Calculated properties

According to r²SCAN, SrCaZn4N4 (space group P-3m1) (anion: N) has a ΔE_hydrolysis (to NH3) of -2.42 eV per H₂O.